Ga1 Ni1 Ta1 (Cmcm, No. 63)
functional: DFT (LDA)
remark: doubtful: it includes the strain energy of another functional's geometry
energy relative to the F-43m structure: 69.38 meV/atom